Simulation summary

With transition-state theory on optB88-vdW//r2SCAN+rVV10 (no better than guessing on published processes), we obtain for the initial uptake of HfCl4 after the inhibitor acetylacetone (enol) (100 Pa; a layer with a one-molecule gap in each cell wherever it stays) on clean W(110) vs. amorphous SiO2 with 4.1 OH/nm² (10 Pa precursor partial pressure) (remark: r2SCAN+rVV10 missed its lab check on sticking probabilities; first steps on ideal surfaces, not a film's selectivity; one patch of a glass that a learned potential made; the slab has a lower form; this approach missed its lab check on selectivity; uptake on W(110) may be too high) a log10[uptake rate on W(110) / uptake rate on SiO2] at 150 °C of 0.0, a log10[uptake rate on W(110) / uptake rate on SiO2] at 250 °C of 0.0 and a log10[uptake rate on W(110) / uptake rate on SiO2] at 350 °C of 0.1.